DFT results

At the B1WC level, the neutral hydrogen vacancy in B₃CsH₃ in #225 (supercell of 28 atoms) shows a calculated largest eigenvalue gap in the neighborhood of the Fermi level of 2.553 eV, a calculated E_gap (HOMO-LUMO) of 2.553 eV, a total spin moment ms of the cell of 1 μ_B and a max. atomic spin moment ms of 0.364 μ_B. At the DD-PBE0 level, a neutral O vacancy (next to 2 Ti) in Ba3ZrTi2O9 in Amm2 (30-atom cell) shows a calculated largest eigenvalue gap in the neighborhood of the Fermi level of 2.972 eV and a calculated E_gap (HOMO-LUMO) of 0.925 eV.